YZr4N4 (C2/m), neutral N vacancy, N-rich by DFT (r2SCAN) -> formation enthalpy 4.02 eV
A-site-ordered perovskite calcium copper titanium oxide, neutral oxygen monovacancy, oxygen-rich environment by DFT (r2SCAN) -> formation enthalpy 3.69 eV
Sr3MoO6 (#148), neutral oxygen monovacancy, oxygen-rich environment by DFT (r2SCAN) -> formation enthalpy 5.19 eV
CaInI3 (Cmcm), neutral I vacancy, I-rich by r²SCAN+rVV10 -> formation enthalpy 3.11 eV
SrPd3O6 (Cmmm), neutral O vacancy, O-rich by DFT (r2SCAN) -> formation enthalpy 2.33 eV
ZnNi3B4O10 (#1), neutral oxygen monovacancy, oxygen-rich environment by r²SCAN+U -> formation enthalpy 5.63 eV
MnGa2F6 (C2/c), neutral Ga vacancy, Ga-rich by DFT (r2SCAN) -> formation enthalpy 3.08 eV
hercynite (ferrous aluminate), neutral oxygen monovacancy, oxygen-rich environment by DFT (r2SCAN) -> formation enthalpy 6.42 eV
Mg2AsN3 (#36), neutral nitrogen monovacancy, nitrogen-rich environment by DFT (r2SCAN) -> formation enthalpy 2.31 eV
CaLaCoNbO6 (Pc), neutral O vacancy, O-rich by r²SCAN+U -> formation enthalpy 6.37 eV
strontium gallium tantalate (Sr2GaTaO6) (#87), neutral oxygen monovacancy, oxygen-rich environment by DFT (r2SCAN) -> formation enthalpy 6.04 eV
LiSr2Cu2O2Se2 (I4/mmm), neutral Se vacancy, Se-rich by r²SCAN+rVV10 -> formation enthalpy 2.09 eV
calcite-type aluminium orthoborate, neutral boron monovacancy, boron-rich environment by DFT (r2SCAN) -> formation enthalpy 10.69 eV
Ba3Au3Zn2 (#63), neutral zinc monovacancy, zinc-rich environment by DFT-PBEsol -> formation enthalpy 0.51 eV
BaRh3Ga2 (P6/mmm), neutral Rh vacancy, Rh-rich by DFT (r2SCAN) -> formation enthalpy 1.37 eV
black dioptase (copper(II) metasilicate), neutral oxygen monovacancy, oxygen-rich environment by DFT (r2SCAN) -> formation enthalpy 4.55 eV
RbCu2TaSe4 (#40), neutral copper monovacancy, copper-rich environment by DFT (r2SCAN) -> formation enthalpy 1.14 eV
SbTe2 (P-3m1), neutral Sb vacancy, Sb-rich by r²SCAN+rVV10 -> formation enthalpy 1.02 eV
K3GaSe3 (#14), neutral gallium monovacancy, gallium-rich environment by DFT (r2SCAN) -> formation enthalpy 3.82 eV
orthorhombic zinc tin nitride (#33), neutral nitrogen monovacancy, nitrogen-rich environment by r²SCAN+rVV10 -> formation enthalpy 0.95 eV
δ′-niobium(III) nitride, neutral nitrogen monovacancy, nitrogen-rich environment by DFT (r2SCAN) -> formation enthalpy 3.19 eV
monoclinic gadolinium molybdate, neutral molybdenum monovacancy, molybdenum-rich environment by DFT (r2SCAN) -> formation enthalpy 11.47 eV
RbGaTe2 (#140), neutral gallium monovacancy, gallium-rich environment by r²SCAN+rVV10 -> formation enthalpy 2.99 eV
Pd4Cu3Ga2 (I4/mmm), neutral Ga vacancy, Ga-rich by DFT (r2SCAN) -> formation enthalpy 1.36 eV
Cu2GaTe3 (Cc), neutral Cu vacancy, Cu-rich by DFT (r2SCAN) -> formation enthalpy 0.86 eV
KTlGeTe5 (I4/mcm), neutral Te vacancy, Te-rich by DFT (r2SCAN) -> formation enthalpy 0.61 eV
CdZn3Se4 (P-43m), neutral Cd vacancy, Cd-rich by r²SCAN+rVV10 -> formation enthalpy 3.51 eV
Sr2Pd4Zn5 (#69), neutral zinc monovacancy, zinc-rich environment by DFT (r2SCAN) -> formation enthalpy 1.30 eV
ScInS3 (#12), neutral sulfur monovacancy, sulfur-rich environment by r²SCAN+rVV10 -> formation enthalpy 0.50 eV
6H-perovskite NaBa3Ir2O9, neutral oxygen monovacancy, oxygen-rich environment by DFT (r2SCAN) -> formation enthalpy 2.58 eV
GaTiTaO6 (#102), neutral oxygen monovacancy, oxygen-rich environment by DFT (r2SCAN) -> formation enthalpy 5.02 eV
PbHg2I6 (#15), neutral iodine monovacancy, iodine-rich environment by r²SCAN+rVV10 -> formation enthalpy 1.72 eV